{"compound": "Fe2MoPt3 (110)", "space_group": "P4/mmm, #123", "system": "film thickness 7.6 Å", "method": "EAM (force field)", "surface energy [J m-2]": 2.5}
{"compound": "Co4MgSn6 (001)", "space_group": "I-42m, #121", "system": "film thickness 9.3 Å", "method": "DFT (LDA)", "remark": "doubtful: it includes the strain energy of another functional's geometry", "surface energy [J m-2]": 1.4}
{"compound": "CGa2Mn2Sc2 (100)", "space_group": "C2/m, #12", "system": "film thickness 8.7 Å", "method": "MACE-MPA-0 (machine-learned potential)", "surface energy [J m-2]": 1.7}
{"compound": "Se2Zr3 (100)", "space_group": "I4/mmm, #139", "system": "film thickness 5.5 Å", "method": "hybrid DFT (HSE06)", "remark": "doubtful: it includes the strain energy of another functional's geometry", "surface energy [J m-2]": 1.6}